{"compound": "InGaZnO4 with an amorphous structure", "system": "In atom (bonded to 5 O; 3.92 Å from the defect) at interstitial H (charge -1; as H on metal; nearest metals Zn at 1.6 Å, Zn at 1.7 Å, In at 3.2 Å, In at 3.2 Å and Ga at 3.3 Å)", "method": "HSE06 on r²SCAN geometries", "remark": "such values missed their lab check, which had only other elements; a learned potential made the glass; usually not the lowest form at this charge", "quadrupole coupling C_Q of ¹¹⁵In [MHz]": -264}